We ran HSE06 (relaxed in HSE06) on N occupying the oxygen site in underdense a-InGaZnO4 (ρ = 4.75 g cm⁻³) (fourfold-coordinated O site, originally 1.88 Å from Ga, 2.01 Å from Zn, 2.26 and 2.45 Å from two In) (remark: a learned potential made the glass; not checked against measurements, and a related check on crystals missed; one site in one model) and found that its energy change on filling the oxygen vacancy from ½N2 (charge 0 before and -1 after, Fermi level at the conduction band edge, negative if favourable) is -0.67 eV and its energy change on filling the oxygen vacancy from ½N2 (charge +2 before and -1 after, Fermi level at the conduction band edge, negative if favourable) is -0.85 eV.